formula, space group, system, theory, remark, result
β-silicon nitride, -, "H–Ge defect pair (H_i–Ge_Si), N↑ − N↓ equivalent to 0 μB at q = +1 and 1 μB at q = 0", DFT-HSE06, it has rearranged away from the named sites; one charge is never the lowest (negative U), total mass-weighted distortion ΔQ (+1/0) 11.55 amu^½ Å; maximum displacement of any atom between the q = +1 and q = 0 geometries 1.45 Å
"silicon dangling bond backed by one germanium, one oxygen and one silicon atom near the interface of HfO2/SiO2 on Si0.75Ge0.25(001) strained to the silicon lattice", -, "0.6 Å into the Si0.75Ge0.25 from interface 1, the upper (001) face of Si0.75Ge0.25 against SiO2, total charge 0, reaction: Si-H + H2S → Si-SH + H2", DFT-r2SCAN, one path at one site in one model; an end point may not be fully relaxed; the reactants have a lower arrangement; the products have a lower arrangement; only H's modes are counted; not checked against measurements, "zero-point energy contribution to the forward reaction barrier for hydrogen (¹H) -0.075 eV; ZPE correction to Ea,fwd with D in place of H -0.053 eV; ΔZPE of the reverse barrier with hydrogen 0.015 eV; change in reverse barrier height due to zero-point energy, D case 0.010 eV; change in reaction energy due to zero-point energy, for hydrogen -0.089 eV; change in reaction energy due to zero-point energy, deuterated -0.063 eV"
Si (silicon), -, "F–Se defect pair (F_i–Se_Si), charge 0, spin 1/2, about Cs symmetry, nucleus: Si with 1 F at 1.62 Å and 3 Si at 2.32 to 2.33 Å, 4.44 Å from the atom with the most spin", DFT-HSE06, probably depends on the cell's size; sensitive to the k-mesh; the isotropic part lacks core polarization, ²⁹Si a_iso -16.2 MHz; anisotropic HF interaction constant b for ²⁹Si (defined by A∥ = a + 2b) -1.30 MHz
wurtzite ZnO, P63mc, "Re on Zn's site, charge +2, spin 3/2, about Cs symmetry, nucleus: Zn with 4 O at 1.94 to 1.99 Å, 3.55 Å from the atom with the most spin, mean of 2 alike", DFT-HSE06, the isotropic part lacks core polarization, a_iso(⁶⁷Zn) 7.68 MHz; Zn-67 anisotropic HFCC A_dip (A∥ = A_iso + 2A_dip) 0.51 MHz
otherwise hydrogen-terminated Ge(001) 2x1 surface, -, "reaction GeH3SiH3(g) → GeH3* + SiH3* (dissociative adsorption) at the two atoms of one dimer (bare Ge and bare Ge), slab model with a 2.56 nm² lateral cell", transition-state theory on RPBE//r2SCAN+rVV10, r2SCAN+rVV10 missed its lab check on barriers, log10 of the reaction rate per free site in s⁻¹ from the gas at 1 Torr and 300 °C -7.4; log10 of the reaction rate per free site in s⁻¹ from the gas at 1 Torr and 400 °C -6.1; log10 of the reaction rate per free site in s⁻¹ from the gas at 1 Torr and 500 °C -5.2
addition reaction WOF4 + HF → W(OH)F5 in the gas phase, -, -, PBE0-D3(BJ)//ωB97X-D3(BJ) (ωB97X-V for some structures), not checked against measurements, H(TS) − H(separated reactants) at 298 K on the singlet (S = 0) surface 55.3 kJ/mol
the reaction Al(CH3)3* → Al(CH3)2* + CH3* on Al/Ni-terminated NiAl(110) precovered with 3.2 PF3 per nm², -, 0.94 nm² cell, harmonic transition-state theory on rev-vdW-DF2, this method missed its lab check on clean surfaces' barriers; it may split as it lands, log10 kf(200 °C) in s⁻¹ 11.8; log10 kf(300 °C) in s⁻¹ 11.9; log10 kf(400 °C) in s⁻¹ 12.0
an extra Na atom in amorphous GeS2, -, Fermi level at mid-gap, DD-PBE0 on r2SCAN geometries, "not checked against measurements; a learned potential made the glass; the cell was lower at charge 0, which isn't counted; the guest binds to a flaw of the glass in some cells", minimum-energy charge state q 1 e
"I-transfer step from adsorbed BI3 to the Mo(321) surface, BI3* → BI2* + I*", -, -, harmonic transition-state theory on r2SCAN+rVV10//rev-vdW-DF2, the same calculation in rev-vdW-DF2 missed its lab check on barriers; an adsorbate has partly split; the saddle is mainly another motion than the bond's breaking; a reactant or product has no intact minimum; further bonds break past the saddle, log10 kf(200 °C) in s⁻¹ 10.1; log10 kf(300 °C) in s⁻¹ 10.5; log10 kf(400 °C) in s⁻¹ 10.8
"short-circuited metal-insulator-metal stack (metal: W(110), insulator: wurtzite Al0.67Sc0.33N(0001))", -, "8 cation planes thick, ordered alloy with zigzag chains of the rarer cation, bcc W strained to fit the film, abrupt single-domain model, with 1/3 N added for each outermost cation at its top interface, polarized away from the top interface, at the interface that the polarization points away from", r2SCAN+rVV10, not checked against measurements, areal density of N(film)–W(electrode) contacts 32.6 per nm²; shortest contact distance between film N and electrode W atoms 1.95 Å; average N(film)–W(electrode) contact distance 2.17 Å; areal density of Al(film)–W(electrode) contacts 14.5 per nm²; shortest contact distance between film Al and electrode W atoms 2.69 Å; average Al(film)–W(electrode) contact distance 3.08 Å
exit-channel complex of the gas-phase W(CH3)3Br2 + Al(CH3)3 → W(CH3)4Br + Al(CH3)2Br ligand exchange, -, doublet state, ωB97X-D3(BJ), -, tungsten–bromine distance for the bond that the reaction cleaves 2.69 Å; MBO(W–Br) for the bond broken during the reaction 0.51; aluminum–carbon distance for the bond that the reaction cleaves 3.85 Å; MBO(Al–C) for the bond broken during the reaction 0.00; tungsten–carbon distance for the bond that the reaction forms 2.12 Å; Mayer bond index of the W-C bond that the reaction creates 1.15
interstitial O in amorphous In-Ga oxide (In:Ga = 1:2), -, -, DD-PBE0, a learned potential made the glass; not checked against measurements; it may sooner change its charge at most sites; a lower hop is often missed, "standard deviation over sites of the lowest single-hop barrier (charge 0, the O-O bond passes to another pair of O) 0.20 eV"
Ga–P bond cleavage in Ga(OH)2(H2O)-PH2 (a cluster model of GaP) by H3PO4 in aqueous solution, -, "extra explicit waters: 4, etchant: 1 M, path: new group binds to the metal first", r2SCAN-D4/SMD//B3LYP-D4, "this method missed its lab check; in ωB97M-V/SMD it lies below a neighboring minimum, so is no barrier from that side; includes the metal's uptake of water; the metal may hold too few waters", "TS3 free energy vs. free reactants (Ga-P bond rupture, 25 °C) -25.9 kJ/mol"
surface reaction Ru(dmpd)2* -> Ru(CH3C(CH)CHC(CH2)CH3)(dmpd)* + H* over the (0001) facet of Ru precovered with 3.8 NH per nm², -, "1.59 nm² cell, dmpd: 2,4-dimethylpentadienyl", RPBE//rev-vdW-DF2, -, difference in gas-referenced transition-state energy between the covered and clean surfaces (covered − clean) 0.78 eV
4H-silicon carbide, "P63mc, no. 186", "Rh atom occupying a C lattice site (Rh_C), 4H, C k site, -1 charge state, off-center Rh", DFT-r2SCAN, -, d(Rh–Si) for the 3 closest Si neighboring Rh or its starting site 2.22 Å; longitudinal force constant between Rh and each of the 3 nearest Si atoms neighboring it or its starting site 13.0 eV/Å²; Rh–Si distance (4th nearest Si among the neighbors of Rh and of its original site) 2.25 Å; Rh–Si bond-stretching force constant (4th closest Si atom among the neighbours of Rh and of its original site) 12.3 eV/Å²
B-niobium(V) oxide, -, Ce atom occupying a Nb lattice site (Ce_Nb), DFT-r2SCAN, -, "nearest-neighbor Ce-O distance (charge state +3) 2.14 Å; off-center distance of the Ce dopant, charge state +3 0.12 Å; nearest-neighbor Ce-O distance (charge state +2) 2.11 Å; off-center distance of the Ce dopant, charge state +2 0.17 Å; nearest-neighbor Ce-O distance (charge state -1) 2.05 Å; off-center distance of the Ce dopant, charge state -1 0.10 Å"
monoclinic ZrO2, P21/c, "As on O's site, on the O site with 3 Zr neighbours at a mean 2.09 Å, net spin 0 μB at charge +3 and 1 μB at charge +2, in a metastable form at charge +3", DFT-HSE06, it has rearranged away from the named sites; one charge is never the lowest (negative U); such values missed their lab check, "ΔE_rel at q = +3, initial geometry q = +2 1.60 eV; electron–phonon coupling strength (Huang–Rhys factor) in charge state +3, from the geometry of charge state +2 33; effective phonon energy ħΩ in charge state +3, along the +3/+2 configuration coordinate 45 meV; ΔE_rel at q = +2, initial geometry q = +3 1.38 eV; electron–phonon coupling strength (Huang–Rhys factor) in charge state +2, from the geometry of charge state +3 50; effective phonon energy ħΩ in charge state +2, along the +3/+2 configuration coordinate 24 meV"
Ru2Al3, I4/mmm, "randomly placed Cl atoms on Al sites, 6.0 per 100 lattice sites, or 10% of the Al sites", DFT-PBEsol, -, ρ 6.94 g/cm³; volume change relative to the perfect crystal with the same number of lattice sites (uncertainty at least 0.5 percentage points) 1.5 %
adsorbed SiH3N(CH3)2 on Si-terminated NbSi2(10-12) carrying 16.3 pre-adsorbed F per nm², -, slab area 1.53 × 10⁻¹⁴ cm² per cell, r2SCAN+rVV10//rev-vdW-DF2, the same calculation in rev-vdW-DF2 missed its lab check on clean surfaces; the surface itself rearranges; it may split as it lands; an adsorbed state may be short-lived; the layer has a lower arrangement that the search missed; may include a further rebuilding of the surface; it binds differently on the clean surface, ΔE_ads relative to the clean surface (positive = weaker adsorption) 1.31 eV
clean W(110), -, "reaction TiCl3* → TiCl2* + Cl* (further dissociation; following TiCl4 → TiCl3* + Cl*; the grafted Ti is bonded to four W of the surface), slab model with a 1.13 nm² lateral cell", RPBE//r2SCAN+rVV10, not checked against measurements; no saddle was found; the starting surface has a lower form, max(Ej − Ei) over all states i and later states j of the reaction path 0.18 eV
reaction Ni(CH2CHCH2)(Cp)* → Ni(CH2CHCH2)* + (Cp)* on Ni-terminated δ-Ni2Si(100) (axes b < a < c) precovered with 4.8 I per nm², -, slab area 1.05 × 10⁻¹⁴ cm² per cell, rev-vdW-DF2, "this method missed its lab check on clean surfaces' barriers; the layer rearranges into a higher form than its reference, and a lower one may exist; it binds differently on the clean surface", difference in gas-referenced transition-state energy between the covered and clean surfaces (covered − clean) 3.05 eV
"bare diamond(100), with symmetric dimers (2×1)", -, "etch step CHF3(g) → CF2 (near the surface, with no covalent bond to it) + F (on 1 C) + H (on 1 C) (CHF3 breaking its C-F bond), 1.01 nm² cell", transition-state theory on RPBE//r2SCAN+rVV10, not checked against measurements; its electronic state is in doubt; other bonds change too; r2SCAN+rVV10's magnetism here may be an artefact, log10 of the reaction rate per free site in s⁻¹ from the gas phase at 1 Torr and 25 °C -30.8; log10 of the reaction rate per free site in s⁻¹ from the gas phase at 1 Torr and 250 °C -16.8; log10 of the reaction rate per free site in s⁻¹ from the gas phase at 1 Torr and 600 °C -9.1
clean Ag(111), -, "ordered monolayer of the amine C4H11N (R-NH2 → RNH2*, R = butyl), Γ = 3.97 molecules nm⁻², 2/cell", r2SCAN+rVV10 on rev-vdW-DF2 geometries, this kind of calculation missed its lab check; such changes were mostly too negative; not every molecule is bonded to the surface, work-function modification Δϕ due to the coating -1.56 eV
As2Se3 (arsenic selenide), "C2/m, no. 12", "Te atom occupying a Se lattice site (Te_Se), 4i site, CN = 3 (As), mean d = 2.62 Å", r2SCAN+rVV10 with HSE06 band edges, a lower state may be missing; this method missed its lab check, single stable charge state of the dopant 0.00 e
Y diffusion along the coincidence interface of Rh(111) with Ti-terminated TiN(111), -, "matched at 16:13 surface cells, rotated by 13.9°, TiN strained by -0.4% and -0.4%", DFT-PBEsol, the same calculation in r2SCAN missed its lab check; an idealized interface, "Q along [-101] (formation + migration) 3.14 eV; Q along [1-21] (formation + migration) 3.14 eV; activation energy difference relative to bulk diffusion, along the easiest direction -0.33 eV; activation energy in the easiest direction minus the bulk value, plus the segregation energy -0.62 eV"
Lu_Mo defect in a free-standing 2H-MoS2 monolayer, -, -, r2SCAN+rVV10, such values missed their lab check, (+/0) level relative to the valence band maximum -0.17 eV; (+/0) level's depth below the conduction band minimum 1.94 eV; absolute (+1/0) transition level (vacuum level = 0) -6.33 eV; (0/-) level relative to the valence band maximum 0.76 eV; (0/-) level's depth below the conduction band minimum 1.01 eV; absolute (0/-1) transition level (vacuum level = 0) -5.40 eV
Si-N bond breaking by H3PO4(aq) plus H3O⁺(aq) in SiCN modeled as a Si(CH3)3-NHSiH3 cluster, -, "3 extra explicit H2O, [preassociated etchant] = 1 M, direct route, no adduct", LC-ωPBE-D3(BJ)/SMD//B3LYP-D4, this method missed its lab check; the change with temperature is unreliable; ωB97M-V's Si-N barriers are far below those from measured etch rates, per-bond log10 TST rate (rate in s⁻¹) for 1 M preassociated etchant at T = 80 °C 8.0; per-bond log10 TST rate (rate in s⁻¹) for 1 M preassociated etchant at T = 160 °C 7.3
gaseous InMe2(NH2), -, name: amidodimethylindium, G0W0@ωB97X-D3(BJ)//ωB97X-D3(BJ), not checked against measurements, "ionization energy of occupied level 8, counted from the highest, degenerate levels grouped 23.6 eV; ionization energy of occupied level 9, counted from the highest, degenerate levels grouped 23.8 eV; ionization energy of occupied level 10, counted from the highest, degenerate levels grouped 24.1 eV; ionization energy of occupied level 11, counted from the highest, degenerate levels grouped 25.6 eV"
unsupported 6-cation-layer (111) slab cleaved from ferroelectric o-ZrO2 (Pca21), -, "polar axis c, with 1 × (OH⁻ added on the positive face and H⁺ added on the negative face), doped with 1 Ge for Zr per 46 Å² cell, dopants in the outermost cation layer at the polarization's positive face", r2SCAN+rVV10, not checked against measurements; sensitive to the arrangement of H; the k-mesh can miss a band edge, ionisation potential at the positive polar surface 6.47 eV; IP on the negative side of the polarization 6.31 eV; electron affinity of the positive polar surface 2.41 eV; EA of the negatively polarized surface 2.25 eV; calculated electronic band gap (counting any surface states) 4.06 eV
"Si0.5Ge0.5(100)-(2×1), with one H on each dimer atom", -, "etch step (*Ge)(*Si)Si(OH)2 + H2O(g) + H2O(g) → (*Si)Si(OH)3 + *GeH + H2O(g) (H2O breaking the Si-Ge back bond, with a second H2O as the proton's relay; once the site has reacted with 1 H2O), at the Si that starts bonded to O at 1.64, O at 1.65, Si at 2.36 and Ge at 2.40 Å, whose 2.40 Å bond breaks, 1.22 nm² cell", transition-state theory on rev-vdW-DF2//r2SCAN+rVV10, r2SCAN+rVV10 missed its lab check on barriers; one random arrangement of the alloy, log10 of the rate constant in s⁻¹ for reaction from the adsorbed state at 25 °C -8.8; log10 of the rate constant in s⁻¹ for reaction from the adsorbed state at 250 °C -0.2; log10 of the rate constant in s⁻¹ for reaction from the adsorbed state at 600 °C 4.4
"splitting of surface-bound SiHCl into surface-bound SiH and one chlorine adatom on the silicon/titanium-terminated (131) face of C54 TiSi2 (a-axis shortest, c-axis longest)", -, -, rev-vdW-DF2, this method missed its lab check; the saddle has no imaginary mode on a rigid slab, energy barrier for the surface reaction from the adsorbed initial state 0.00 eV
amorphous In-Ga-Zn-O (In:Ga:Zn = 2:1:1), -, "In atom (neighbours O at 2.15, 2.15, 2.16, 2.27 and 2.32 Å; nearest metal Ga at 3.07 Å; 2.19 Å from the defect) with the most spin in its sphere at an O vacancy with one H 2.0 Å away (charge 0; as H on metal; the missing O was bonded to 2 In and 2 Zn; the metals nearest to the vacant site are In at 2.1 Å, In at 2.2 Å, Zn at 2.2 Å, Zn at 2.4 Å and Zn at 3.4 Å)", DFT-r2SCAN, a learned potential made the glass; it may ionize in a larger cell; this form is never the stable one in HSE06, s-channel spin population in the atom's projector augmented-wave sphere 0.071 electrons; p-projected spin density integrated over the atomic PAW sphere 0.035 electrons; on-site d spin population (PAW sphere) 0.008 electrons